optB88-vdW//rev-vdW-DF2 predicts that the reaction AlH2(Me-amd)* → AlH2* + Me-amd* on Al/Cu-terminated η2-CuAl(001) (axes b < c < a) (Me-amd: N,N'-dimethylacetamidinate) (remark: this method puts whole depositions too far uphill) has a ΔEr (each adsorbed species calculated separately) of -0.06 eV.
r2SCAN+rVV10//rev-vdW-DF2 predicts that the Al(N(CH3)2)2I* → Al(N(CH3)2)2* + I* step on Al-terminated ZrAl3(110) in the D0₂₃ (tI16) structure (remark: this method puts whole depositions too far uphill) has a ΔEr (each adsorbed species calculated separately) of -0.05 eV.
RPBE//rev-vdW-DF2 predicts that the reaction Al(N(CH3)2)2(Me-amd)* → Al(N(CH3)2)2* + Me-amd* on Al-terminated Ni2Al3(10-11) (Me-amd: N,N'-dimethylacetamidinate) (remark: this method puts whole depositions too far uphill) has a ΔEr (each adsorbed species calculated separately) of -0.98 eV.
RPBE//rev-vdW-DF2 gives the reaction SiH2Cl2* → SiHCl2* + H* on Si-terminated PtSi(011) (axes b < a < c) precovered with 5.1 F per nm² (1.58 nm² cell) (remark: not checked against measurements) a ΔEr (each adsorbed species calculated separately) of 0.52 eV.
optB88-vdW//rev-vdW-DF2 gives the elementary step AlF2I* + * → AlFI* + F* on NiAl(100) with Al termination (remark: this method puts whole depositions too far uphill) a ΔEr (each adsorbed species calculated separately) of 0.16 eV.
RPBE//r2SCAN+rVV10 predicts that the etch step (*N)2(*NH)Si(NH2) + HF(g) + HF(g) → (*N)2(*NH)SiF + HF(g) + NH3(g) (HF replacing NH2, with a second HF as the proton's relay) on Si3N4 (amorphous, surface NH2: 4.3 nm⁻², surface NH: 4.3 nm⁻²) (at the Si atom initially coordinated to four N atoms at 1.71, 1.71, 1.81 and 1.85 Å, breaking the 1.71 Å bond, 1.16 nm² supercell) (remark: not checked against measurements; its edge-sharing tetrahedra may be unusually reactive; one patch of a glass that a learned potential made; one site of one small amorphous model; the surface is metastable, as it has a lower form) has an energy of reaction for infinitely separated reactants and products of -1.11 eV.
r2SCAN+rVV10//rev-vdW-DF2 predicts that the reaction Ru(Me-amd)2(CO)2* → Ru(CH3NC(CH3)NCH2)(Me-amd)(CO)2* + H* on Ru(0001) precovered with 12.6 Si per nm² (1.59 nm² cell, Me-amd: N,N'-dimethylacetamidinate) (remark: this method puts whole depositions too far uphill; the surface itself rearranges; an adsorbed state may be short-lived; the layer rearranges into a higher form than its reference, and a lower one may exist; the layer has a lower arrangement that the search missed; the search may have missed a lower arrangement of the layer) has a ΔEr (each adsorbed species calculated separately) of -3.21 eV.
HSE06-D3(BJ)//r2SCAN+rVV10 with a ωB97M-V cluster correction predicts that the reaction F* + H* → HF(g) (recombinative desorption) at the two atoms of one dimer (Ge-F and Sn-H) on otherwise H-covered Ge(001)-2×1 (2.56 nm² cell) (remark: not checked against measurements) has a ΔE to the non-interacting products (reaction energy) of 1.43 eV, a reaction energy with products still adsorbed of 1.16 eV and an E_des of the gaseous product of 0.27 eV.
rev-vdW-DF2 predicts that the reaction Rh(cod)(Cp)* + O* → Rh(Cp)* + cyclo[CH(O)CH2CH2CHCHCH2CH2CH]* on Rh(211) (cod: 1,5-cyclooctadiene) (remark: this method puts whole depositions too far uphill; an adsorbate's ring lies on the surface, and has nearly left its metal) has a ΔEr (each adsorbed species calculated separately) of -0.80 eV.
RPBE//rev-vdW-DF2 gives the breakup of surface-bound Ti(CH3)Cl2 into surface-bound Ti(CH3)Cl and Cl fragments on (021)-oriented, Si-terminated C49 TiSi2 (crystal axes chosen so that a < c < b) (remark: this method puts whole depositions too far uphill; the surface itself rearranges) a ΔEr (each adsorbed species calculated separately) of -0.48 eV.
HSE06-D3(BJ)//r2SCAN+rVV10 with a ωB97M-V cluster correction gives the reaction Si-H* + SiH2(NMe2)2 → Si-SiH2(NMe2)* + HNMe2 (ligand exchange on a hydrogen-ended surface) on Si(100)-(2×1), with one H on each dimer atom (1.18 nm² cell) (remark: not checked against measurements; the by-product is still bonded) an E(adsorbed products before desorption) − E(separated reactants) of 0.46 eV.
RPBE//r2SCAN+rVV10 gives the etch step (*C)3CH + F(g) → (*C)3C• + HF(g) (F• taking H) on H-terminated diamond(111) with one H per top C atom (0.88 nm² slab cell) (remark: not checked against measurements) a reaction energy at infinite separation of both reactants and products of -1.75 eV, an energy of reaction from the isolated reactants to the adsorbed products, without desorption of -1.99 eV and a desorption energy (E_des) of the gas-phase product of 0.24 eV.
rev-vdW-DF2 predicts that the reaction Hf(N(CH3)2)3Cp(NH)* → Hf(N(CH3)2)3(Cp)* + NH* on Hf/N-terminated HfN(100) (remark: this method puts whole depositions too far uphill) has a ΔEr (each adsorbed species calculated separately) of 2.07 eV.
optB88-vdW//rev-vdW-DF2 predicts that the reaction CHCHCHCHC* → CHCHC* + C2H2* on Si-terminated HfSi(210) (axes b < c < a) (remark: not checked against measurements) has a ΔEr (each adsorbed species calculated separately) of 0.37 eV.
rev-vdW-DF2 predicts that the reaction Al(N(CH3)2)3I* → Al(N(CH3)2)3* + I* on Al/Cu-terminated θ-CuAl2(101) (remark: this method puts whole depositions too far uphill) has a ΔEr (each adsorbed species calculated separately) of -0.38 eV.
rev-vdW-DF2 predicts that the reaction Co(tmeda)Cl2* → Co(tmeda)Cl* + Cl* on Si-terminated CoSi2(111) (tmeda: tetramethylethylenediamine) (remark: this method puts whole depositions too far uphill) has a ΔEr (each adsorbed species calculated separately) of -0.58 eV.